Simulation summary

When an ordered monolayer of the thiol C8H18S (R-SH → RS* + ½ H2, R = octyl) on pristine Nb(110) (coverage 5.21 molecules nm⁻², 2 per surface cell) is calculated with optB88-vdW on rev-vdW-DF2 geometries (remark: not checked against measurements; noisy by about 0.05 eV), the work function of the bare surface is 4.72 eV.